Calculated properties

With OFR2, we obtain for tetragonal titanium zirconium oxide (Ti2Zr2O) (P4/mmm) (+1.6% isotropic strain within the (110) plane) a V/N of 16.7 A^3/atom.